Computed values

compound & symmetry & system & method & remark & calculated band gap E_g [eV] & experiment \\
\hline
BeZn₅Se₂Te₄ & P3m1 & - & evGW0@r2SCAN & - & 2.1 & - \\
Cd₅HgSe₄Te₂ & P3m1 & - & TPSSh & - & 0.5 & - \\
Cs₄Li₃AgTi₂Te₈ & C2 & +2% biaxial strain in the (001) plane, other dimensions held & DFT (PBEsol) & - & 1.3 & - \\
Zr₃S₂Se₂Te₂ & P3̄m1 & +2% biaxial strain in the (0001) plane, other dimensions held & BEEF-vdW & doubtful: the gap is so narrow that the bands may be crossed or inverted & 0.1 & - \\
Ta₂CrTe₆ & C2/m & - & rMS-RPBEl & - & 0.0 & - \\
CuSiAsS & R3m & - & hybrid DFT (HSE06) & - & 1.1 & - \\
Ba₅Hf₄O₁₃ & I4/mmm & +1% uniaxial strain along [001] & SG4 & - & 3.6 & - \\
chalcopyrite copper aluminium ditelluride & - & +0.8% uniaxial strain along [100] & HSE12s & - & 2.3 & unstrained CuAlTe2 (I-42d): band gap 2.06 eV \\
TlGeBiI6 & P312 & on the lattice of CsGeBiI6 & B1WC & - & 2.9 & - \\
germanium & C2/m & - & r2SCANh & - & 0.8 & - \\
Pb₃SnSeTe₂S & Pmm2 & - & hybrid DFT (HSE06) & - & 0.5 & - \\
Sc₃In₃SnSe₈ & R3̄m & at 1 GPa & hybrid DFT (HSE06) & - & 0.0 & - \\
ordered GeSe₀.₂₅Te₀.₇₅ & Pm & +0.8% uniaxial strain along [100] & DFT (LDA) & doubtful: the gap is so narrow that the bands may be crossed or inverted & 0.1 & - \\
Fe₃InSn₂ & P6/mmm & at 8 GPa & DFT (r2SCAN) & - & 0.0 & - \\
Mg4PdAg2 & R-3m & - & MS2 & - & 0.0 & - \\
C₁₄H₈AuP₆O₂ & P1̄ & at 3 GPa & rVV10 & - & 0.0 & - \\